The recoil ejection of S from the surface of initially bare Cu(110), then modified (added S: 8.4 per nm²) (kick along the outward normal to the S atom, which has 4 S-Cu bonds to the surface and is outermost, 0.72 nm² cell at 0 K) was studied in r2SCAN molecular dynamics (remark: not checked against measurements), where its estimated final outward KE of ejected S following a recoil of 6.292 eV equals 0.07 eV and its estimated final outward KE of ejected S following a recoil of 7.112 eV equals 1.26 eV.